We ran Boltzmann equation in r2SCAN on Na₂VO₃ (#15) (temperature: 300) and found that its r2SCAN average phonon linewidth-to-frequency ratio at 300 K is 3.2 % and its relative coherence contribution to the lattice thermal conductivity at 300 K (BTE, r2SCAN) is 18.78 %.
When silver hexachlororhenate(IV) (#148) is calculated with HSE06 with spin-orbit coupling where it matters (remark: without spin-orbit coupling), the effective mass of electrons is 2.74 m0.
We ran DFT-r2SCAN on monoclinic UFeGe (remark: the magnetic order is undecided) and found that its maximum local magnetic moment is 2.29 Bohr magnetons, its spontaneous magnetization is 0.00 T and its Fermi-level spin polarization magnitude is 0.00 %.
When Y₄Mg₃Sn (#229) (spin-orbit: if heavy) is calculated with the bands' velocities (r2SCAN, with PBEsol's spin-orbit correction), the Drude plasma frequency from r2SCAN, SOC-corrected where applicable is 3.49 eV.
We ran Boltzmann equation in r2SCAN, with W's mass set to 24.3 on Mg3WN4 (Pmn21) (temperature: 300, mass of: W, mass: 24.3) and found that its off-diagonal share of the phonon thermal conductivity at 300 K from r2SCAN Boltzmann transport with one atomic species assigned a different mass is 1.00 %, its 4-phonon to total scattering rate ratio τ_4ph⁻¹/τ_tot⁻¹ for heat-carrying modes with one element's mass rescaled (phonon BTE, r2SCAN, 300 K) is 3.0 %, its mean free path above which phonons carry half of the heat at 300 K (Boltzmann transport equation, r²SCAN, altered mass for one element) is 136.8 nm, its a-axis lattice thermal conductivity κ_lat at 300 K with mass substitution on one element (r2SCAN, phonon BTE) is 44.37 W/m-K, its r2SCAN lattice thermal conductivity κ_lat in the b direction at 300 K from the Boltzmann transport equation with one element's mass altered is 40.05 W/m-K and its c-axis lattice thermal conductivity at 300 K from the Boltzmann transport equation in r2SCAN with the atomic mass of one element altered is 47.23 W/m-K.
When Hf4ZrC5 (I4/m) is calculated with Meep, on r2SCAN, the wire-grid polarisation extinction ratio for 365 nm light is 22.1 dB and the transmittance of the wire-grid polariser at a wavelength of 365 nm is 66 %.
We ran r2SCAN+rVV10 on FeB-type YCu (Pnma) and found that its density is 5.97 g/cc, its energy relative to competing phases is -38 meV atom⁻¹, its energy of cohesion is 4.47 eV atom⁻¹ and its DOS at the Fermi level is 0.60 per eV per atom.
We ran DFT-r2SCAN on V₂RuN (#194) and found that its theoretical Eg is 0.00 eV.
We ran r2SCAN+U on CoMnV4O12 (C2) and found that its density is 3.43 g/cc and its energy relative to competing phases is -2 meV atom⁻¹.
We ran DFT-r2SCAN on Ti5AlSb2 (I4/mcm) and found that its cell volume per atom is 17.8 Å3/atom.
Measurements on CaZrO3 (Pnma) find a Young's modulus of 180 GPa (ceramic). We ran r2SCAN+rVV10 on orthorhombic calcium zirconium trioxide and found that its modulus of rigidity (G) is 94 GPa and its modulus of elasticity is 238 GPa.
We ran DFT-r2SCAN on a (2-1-12)-oriented surface of Mg₇Tl₂ (#162) and found that its E_surf is 0.59 J m⁻².
When AgZn₂InSe₄ (#121) (temperature: 900, bands: hse06, carriers: electrons, doping: 19) is calculated with strained cells' stresses (r2SCAN), the input longitudinal modulus for the AMSET calculation is 85 GPa.
When HgCdTeS (#160) is calculated with r2SCAN+rVV10, the density is 6.60 g/cc, the energy relative to competing phases is 85 meV atom⁻¹, the energy of cohesion is 2.30 eV atom⁻¹ and the DOS at the Fermi level is 0.01 per eV per atom.
When As4Te3S3 (Pmc21) is calculated with r2SCAN with independent particles and HSE06's gap, the polarization anisotropy of the absorption onset is 0.35 eV, the electronic contribution to the relative permittivity at the independent-particle level is 29.70, the theoretical maximum solar cell efficiency for a film 500 nm thick is 9.2 % and the absorption coefficient at 589 nm is 53.13 per μm.
When a (010)-oriented surface of Sc₂Al₃ (#43) is calculated with DFT-r2SCAN, the electron work function is 3.70 eV.
We ran DFT-r2SCAN on V4Si2C (Pbam) and found that its r2SCAN resistivity of a square wire of width 8 nm at 300 K, including any spin-orbit correction is 47.4 micro-ohm cm, its Drude relaxation time at 300 K (r2SCAN, with any spin-orbit correction) is 12.1 fs, its phonon-limited resistivity at 77 K from the Ziman formula (r2SCAN, including any spin-orbit correction) is 3.01 micro-ohm cm, its Drude plasma frequency from r2SCAN, SOC-corrected where applicable is 3.05 eV, its temperature coefficient of resistivity (TCR) due to electron-phonon scattering at 300 K is 0.428 % per K and its resistivity anisotropy ρ_max/ρ_min (r2SCAN, with any spin-orbit correction) is 1.92.
We ran strained cells' levels (r2SCAN, without spin-orbit coupling) on sulvanite Cu3NbSe4 (P-43m) and found that its CBM deformation potential E_def is 2.3 eV.
When the (221) surface of CsCl-type CaTl (Pm-3m) is calculated with r2SCAN+rVV10, the E_surf is 0.87 J m⁻².
When Zr₄Al₂S (#12) is calculated with r2SCAN+rVV10, the cell volume per atom is 19.9 Å3/atom.
When Bi7Ta3O18 (C2/m) is calculated with DD-r2SCANH with spin-orbit coupling, the minimum direct energy gap less the fundamental gap with the dielectric-dependent hybrid DD-r²SCANH is 0.05 eV.
When GaTi3N2 (P63/mmc) is calculated with DFT-r2SCAN, the fraction of the positive contribution to thermal expansion canceled by modes with negative Grüneisen parameters at 300 K (r2SCAN) is 0.00 % and the αV/3 at 300 K (r2SCAN, full QHA) is 8.3 ×10⁻⁶ K⁻¹.
When AgCu₂PS₄ (#31) is calculated with r2SCAN+rVV10, the lattice thermal conductivity κa at 300 K from r2SCAN BTE calculations is 1.31 W/m-K, the κL along b at 300 K (r2SCAN, phonon BTE) is 1.30 W/m-K, the lattice thermal conductivity κL in the c direction at 300 K from the phonon BTE with the r2SCAN functional is 1.27 W/m-K, the phonon mean free path at 50% cumulative lattice thermal conductivity at 300 K (BTE, r2SCAN) is 56.2 nm, the directionally averaged lattice thermal conductivity κl at 300 K for a monoisotopic composition (Peierls–Boltzmann equation, r2SCAN) is 1.30 W/m-K and the 4-phonon to total scattering rate ratio for heat-carrying modes (phonon BTE, r2SCAN, 300 K) is 22.5 %.
When MnCo3Ge2 (P-3m1) is calculated with r2SCAN+DMFT at 600 K with a fixed double counting, the change in resistivity ρ on lowering the assumed scattering rate from Γ to Γ/10 is 23 %, the paramagnetic-state power factor at 600 K from dynamical mean-field theory is 10.6 μW/(cm K²) and the κel (DMFT, PM phase, T = 600 K) is 11.1 W/m-K.
We ran r2SCAN+rVV10 on CaTi₃O₇ (#62) and found that its largest Brillouin scattering figure of merit n⁷p²/ρv is 881.3 10⁻⁹ m² s/kg, its dn_avg/dP is 47.84 10⁻³ per GPa and its maximum stress-optic coefficient is 21.8 per TPa.
When Mg₃Ag₂ (#139) is calculated with r2SCAN+rVV10, the modulus of rigidity (G) is 32 GPa and the modulus of elasticity is 81 GPa.
We ran r2SCAN+rVV10 on InGeTe (#166) and found that its modulus of rigidity (G) is 19 GPa and its modulus of elasticity is 46 GPa.
When NiAs₂O₆ (#162) is calculated with Boltzmann equation in the hybrid HSE06, the wave-like tunneling fraction of κL at 300 K from the Boltzmann transport equation with HSE06 is 1.00 % and the mean phonon Γ/ω (HSE06, 300 K) is 0.9 %.
When Ge(TeO₃)₂ (#14) is calculated with DFT-r2SCAN, the lattice thermal conductivity κa at 300 K from r2SCAN BTE calculations is 11.19 W/m-K, the κL along b at 300 K (r2SCAN, phonon BTE) is 4.55 W/m-K, the lattice thermal conductivity κL in the c direction at 300 K from the phonon BTE with the r2SCAN functional is 7.32 W/m-K, the phonon mean free path at 50% cumulative lattice thermal conductivity at 300 K (BTE, r2SCAN) is 59.4 nm, the directionally averaged lattice thermal conductivity κl at 300 K for a monoisotopic composition (Peierls–Boltzmann equation, r2SCAN) is 7.45 W/m-K and the 4-phonon to total scattering rate ratio for heat-carrying modes (phonon BTE, r2SCAN, 300 K) is 6.3 %.
When MnC6H2O4N2·2H2O (P-1) is calculated with DFT-r2SCAN, the net magnetic moment μ is 0.00 Bohr magnetons per atom.
We ran DFT-HSE06 on Ag₃Te₂ (#12) and found that its theoretical Eg (direct) is 0.51 eV, its density is 7.28 g/cc and its energy relative to competing phases is 8 meV atom⁻¹.
When Hf4C3N (R-3m) is calculated with DFT-r2SCAN, the 1/α at 30.4 nm (TDDFT) is 6.8 nm, the 1/α at 58.4 nm (TDDFT) is 7.8 nm, the 30.4 nm reflectivity calculated with time-dependent DFT is 3.29 % and the 58.4 nm reflectivity calculated with time-dependent DFT is 25.7 %.